Calculated properties

- rhombohedral SrTi(BO3)2 in R-3, 300 K: r2SCAN frequency below which heat is carried in 100 nm grains (50%) 87 cm-1, frequency below which heat is carried in 100 nm grains (90%) 285 cm-1
- trigonal Ba3CoRu2O9 in P-3m1, 300 K: r2SCAN+U frequency below which heat is carried in 100 nm grains (50%) 84 cm-1, frequency below which heat is carried in 100 nm grains (90%) 229 cm-1